According to LAK on r²SCAN geometries, an O atom (bonded to 2 Ga and 2 Zn; 2.66 Å from the defect) at an O vacancy holding one H (charge -1; as H on metal; the missing O was bonded to 1 In and 3 Zn; nearest metals In at 1.6 Å, In at 1.8 Å, Zn at 2.0 Å, Zn at 3.6 Å and In at 3.9 Å) in amorphous InGaZnO₄ generated with a cooling rate of 270 K/ps (remark: such values missed their lab check; a learned potential made the glass; metals trap two of the electrons, and in HSE06 such forms are almost never as stable as charge +1; includes a lasting rearrangement of the glass; the sign means little, as η is near 1) has a NQCC C_Q for ¹⁷O of -2.42 MHz.